[r²SCAN] alpha-Al2O3 in R-3c, Hf on Al's site next to Si on Al's site, charge 0, C3 symmetry, atom: the defect's Si, with 3 O as neighbours: largest wavenumber from the one-atom partial Hessian (rest of the lattice frozen) = 543 cm⁻¹, ν̃_E (intermediate-stiffness axis, all other atoms fixed) = 533 cm⁻¹, ν̃_E (softest axis, all other atoms fixed) = 532 cm⁻¹
[r²SCAN] monoclinic hafnium(IV) oxide, S_O-Sn_Hf, charge +4, at a 3-fold site of O, C1 symmetry, atom: the defect's S, with 2 O, 1 Sn and 2 Hf as neighbours: largest wavenumber from the one-atom partial Hessian (rest of the lattice frozen) = 610 cm⁻¹, ν̃_E (intermediate-stiffness axis, all other atoms fixed) = 521 cm⁻¹, ν̃_E (softest axis, all other atoms fixed) = 444 cm⁻¹
[r²SCAN] 4H-carborundum in P63mc, No. 186, B_Si-B_Si, 4H polytype, charge 0, C1 symmetry, atom: the defect's B with the shorter distance to its nearest C, with 4 C as neighbours: largest wavenumber from the one-atom partial Hessian (rest of the lattice frozen) = 773 cm⁻¹, ν̃_E (intermediate-stiffness axis, all other atoms fixed) = 658 cm⁻¹, ν̃_E (softest axis, all other atoms fixed) = 444 cm⁻¹
[r²SCAN] wurtzite AlN in P63mc, interstitial N next to interstitial N, charge +2, Cs symmetry, atom: one of the defect's two N, with 2 N and 1 Al as neighbours: largest wavenumber from the one-atom partial Hessian (rest of the lattice frozen) = 1186 cm⁻¹, ν̃_E (intermediate-stiffness axis, all other atoms fixed) = 1036 cm⁻¹, ν̃_E (softest axis, all other atoms fixed) = 441 cm⁻¹
[r²SCAN] zinc monoxide, Al_Zn-Li_Zn, charge 0, Cs symmetry, atom: the defect's Al, with 4 O as neighbours: largest wavenumber from the one-atom partial Hessian (rest of the lattice frozen) = 530 cm⁻¹, ν̃_E (intermediate-stiffness axis, all other atoms fixed) = 499 cm⁻¹, ν̃_E (softest axis, all other atoms fixed) = 475 cm⁻¹